As measured, Mg (P63/mmc) has a vacancy formation energy of 0.89 eV (single-vacancy assignment uncertain).
Q: What does r²SCAN+rVV10 give for a neutral single vacancy in hcp magnesium (36-atom cell, from the pure elements) (remark: doubtful: it includes the strain energy of another functional's geometry)?
A: The E_form is 1.0 eV.

Task: estimate the WC result for CuCo(0 0 1) surface in P2/m (12.1 Å film) (remark: doubtful: it includes the strain energy of another functional's geometry).
Answer: surface energy γ 2.3 J m-2

Task: estimate the PBEsol result for Co3Nb3Ge2Si in P-62m.
Answer: spin polarization near EF -2.25 % and highest spin moment of any atom 0.414 Bohr magnetons

Task: estimate the BLYP result for rhombohedral aluminum carbide.
Answer: theoretical lowest direct bandgap 2.260 eV

Task: estimate the MACE-MPA-0+D3(BJ) (machine-learned potential) result for corundum-type indium oxide(0001) surface in R-3c (12.1 Å film).
Answer: surface energy γ 1.5 J m-2

Task: estimate the PBE result for a neutral In vacancy defect in antiperovskite InLa3C (40-atom cell).
Answer: density of states within about 0.4 eV of the Fermi energy 0.791 states/eV per atom

Task: estimate the PBE+U result for cobalt(II) fluoride(0 0 1) surface in P42/mnm (6.4 Å film) (remark: doubtful: it includes the strain energy of another functional's geometry).
Answer: surface energy γ 0.9 J m-2

Task: estimate the PBE result for a nanosheet of Ga3InSe2S2 in Pm (2 layers).
Answer: E_vac − E_CBM 4.0 eV

In the lab, bulk Ga0.5In0.5Sb (alloy, F-43m) shows a band gap of 0.34 eV.
Task: estimate the r2SCAN result for CuPt-ordered GaInSb2(11-20) surface in R3m (8.9 Å film).
Answer: theoretical energy band gap 0.9 eV

Q: What does AM05 give for ThAgPO in P4/nmm?
A: The density of states within about 0.4 eV of the Fermi energy is 0.034 states/eV per atom.

Task: estimate the PBEsol result for cubic germanium telluride(1 0 0) surface (12.0 Å film).
Answer: average nearest-neighbor distance 2.750 angstrom, film thickness measured between the outermost atomic centers 9.009 angstrom and shortest interatomic distance 2.735 angstrom

Task: estimate the PBE result for hexagonal gadolinium oxide(0001) surface (11.9 Å film).
Answer: VBM depth below vacuum 5.9 eV